First-principles data

Within rev-vdW-DF2, the band of the Ge-Si stretch of SiH2 bonded to C and Ge (one mode per cell) at the reacting site after the step SiH3CH3(g) → SiH2CH3* + H* (at neighbouring atoms of two dimers in one row (bare Si and bare Ge)) on clean, 2×1-reconstructed (001) face of silicon (slab model with a cell area of 2.4 nm²) (remark: not checked against measurements; the product may have lower forms) is found to have an infrared intensity (per cell, field normal to the surface) of 0.2 km/mol. The band of the bend of CH bonded to two C and Hf (the 5th highest in wavenumber of 5 such; 2 modes per cell) at the reacting site after the step O-H* + Hf(MeCp)2Me(OMe) → O-Hf(MeCp)2(OMe)* + CH4 on α-cristobalite SiO<sub>2</sub>(101) surface with 4.9 single silanol groups per nm² (slab model with a cell area of 1.6 nm²) was studied in r²SCAN+rVV10 (remark: not checked against measurements; the product may have lower forms), where its infrared intensity (per cell, field normal to the surface) equals 5.8 km/mol. Within rev-vdW-DF2, the band of the rock of NH2 bonded to Si (mixed with the rock of CH2 bonded to C and N; rock of CH3 bonded to C; the 3rd highest in wavenumber of 3 such; one mode per cell) at the reacting site after the step N-H* + Hf(NEtMe)4 → N-Hf(NEtMe)3* + HNEtMe on β-phase Si<sub>3</sub>N<sub>4</sub> (0001) surface with areal densities of 6.0 NH<sub>2</sub>/nm² and 6.0 NH/nm² (slab model with a cell area of 1.5 nm²) (remark: not checked against measurements; the product may have lower forms) is found to have an infrared intensity (per cell, field normal to the surface) of 0.1 km/mol. The band of the N-H stretch of NH bonded to three Al (one mode per cell) at the reacting site after the step N2H4(g) → N2H3* + H* (at two bonded surface atoms (bare Al and bare N)) on clean AlN(10-10) (slab model with a cell area of 1.2 nm²) was studied in PBEsol (remark: not checked against measurements; the product may have lower forms; rough, from few k-points), where its infrared intensity (per cell, summed over both in-plane directions) equals 5.4 km/mol. Within PBEsol, the band of the Ge-H stretch of GeH bonded to three Ge (8 modes per cell) on 2×1-reconstructed (100) face of germanium with one hydrogen atom chemisorbed on every dimer atom (slab model with a cell area of 1.3 nm²) (remark: not checked against measurements; rough, from few k-points) is found to have an infrared intensity (per cell, summed over both in-plane directions) of 300 km/mol. Within rev-vdW-DF2, the band of the bend of OH bonded to two Al and Hf (the higher in wavenumber of 2 such; 2 modes per cell) at the reacting site after the step O-H* + HfCl4 → O-HfCl3* + HCl on α-Al<sub>2</sub>O<sub>3</sub>(0001) (hydroxylated, bridging OH: 15.3 nm⁻²) (slab model with a cell area of 1.4 nm²) (remark: not checked against measurements; the product may have lower forms) is found to have an infrared intensity (per cell, field normal to the surface) of 95 km/mol. The band of the skeletal bend at C bonded to two C and N (mixed with the skeletal bend at CH bonded to two C; the 2nd highest in wavenumber of 4 such; one mode per cell) at the reacting site after the step OH* + aniline → NHPh* + H2O on hydroxylated monoclinic HfO2(-111), with 2.3 terminal OH and 2.3 bridging OH per nm² (1.3 nm² cell) was studied in rev-vdW-DF2 (remark: not checked against measurements; the product may have lower forms), where its infrared intensity (per cell, field normal to the surface) equals 6.6 km/mol.